| Compound | System | Theory | Remark | Lower limit of log_10[R_uptake(Ru(0001))/R_uptake(SiOCH)] at 250 °C | Lower limit of log_10[R_uptake(Ru(0001))/R_uptake(SiOCH)] at 350 °C | Upper limit of the log10 uptake-rate ratio Ru(0001)/SiOCH at 250 °C | Upper limit of the log10 uptake-rate ratio Ru(0001)/SiOCH at 350 °C |
|---|---|---|---|---|---|---|---|
| bare Ru(0001) versus methylated amorphous SiO2 (a model of SiOCH), with 2.8 Si-CH3 and 1.4 OH per nm² | initial uptake of tricarbonyl(2,3-dimethylbutadiene)ruthenium after the inhibitor butanal (100 Pa; a layer with a one-molecule gap in each cell wherever it stays), precursor at 10 Pa | transition-state theory on r²SCAN+rVV10 (no better than guessing on published processes) | this method missed its lab check on sticking probabilities; first steps on ideal surfaces, not a film's selectivity; one patch of a glass that a learned potential made; the limits are for a further step that takes 1 s or no time; the slab may have a lower form; this approach missed its lab check on selectivity; uptake on Ru(0001) may be too high; uptake on SiOCH may be too low | 12.0 | 11.1 | 13.6 | 13.7 |